| Compound | System | Functional | Remark | Adsorption energy, negative when adsorption is favourable [eV] | ΔE_ads relative to ½ F2(g) [eV] |
|---|---|---|---|---|---|
| atomic F adsorbed on AlN(0001), with three F for every four top Al atoms | coverage of 1.00 nm⁻² | r²SCAN+rVV10 | not checked against measurements; the slab has an unscreened polarization field; a bond of the surface opens | -3.07 | -2.21 |